Simulation summary

With MS-PBEl, we obtain for the (010) surface of TiPd (P21/m) (9.0 Å film) (remark: doubtful: it includes the strain energy of another functional's geometry) a surface energy of 1.90 J/m². Calculations on Y₃Sc₂(11-20) (R-3m) (film thickness 6.8 Å) with GGA-PBEsol yield a surface energy of 1.22 J/m². Calculations on Nb₃Ru(100) (Immm) (film thickness 9.6 Å) with PET-OMat-S (machine-learned potential) yield a surface energy of 2.58 J/m². With r²SCAN, we obtain for BiGaO₃(001) (P2₁/c) (film thickness 3.8 Å) a surface energy of 0.40 J/m². Calculations on the (100) face of barium cobaltite (BaCoO₃) (Cmcm) (film thickness 5.7 Å) with HSE (remark: doubtful: it includes the strain energy of another functional's geometry) yield a surface energy of 0.60 J/m². With r²SCAN, we obtain for Al₂SSe₂(110) (Imm2) (film thickness 10.8 Å) a surface energy of 0.49 J/m². Calculations on CaH₂F₄(010) (Fddd) (film thickness 5.0 Å) with HSE yield a surface energy of 0.31 J/m². With HSE, we obtain for the (001) face of rubidium permanganate (RbMnO₄) (Pnma) (film thickness 7.6 Å) a surface energy of 0.09 J/m². With HISS, we obtain for SrAu₂ZnSn(100) (I-4m2) (film thickness 8.8 Å) (remark: doubtful: it includes the strain energy of another functional's geometry) a surface energy of 0.81 J/m². With PET-OMAD-S (machine-learned potential), we obtain for the (001) surface of RbCuTe3 (C2/c) (7.7 Å film) a surface energy of 0.17 J/m². With WC, we obtain for CsGeBiBr₆(11-20) (P312) (film thickness 10.9 Å) (remark: doubtful: it includes the strain energy of another functional's geometry) a surface energy of 0.20 J/m². Calculations on the (101) surface of Fe3Co2Pd (P4/mmm) (10.4 Å film) with GGA-PBEsol yield a surface energy of 2.54 J/m². Calculations on NiAl₅(11-20) (P-3m1) (film thickness 7.0 Å) with HSE (remark: doubtful: it includes the strain energy of another functional's geometry) yield a surface energy of 1.22 J/m². With HSE, we obtain for β-bismuth ferrite(001) (Pnma) (film thickness 8.1 Å) (remark: not the ground state; doubtful: it includes the strain energy of another functional's geometry) a surface energy of 0.81 J/m². Calculations on the (001) surface of CrSbS3 (Pnma) (18.8 Å film) with LDA (remark: doubtful: it includes the strain energy of another functional's geometry) yield a surface energy of 0.30 J/m². With r²SCAN, we obtain for RhNi₂Te₆(11-20) (P-31m) (film thickness 13.4 Å) a surface energy of 0.59 J/m².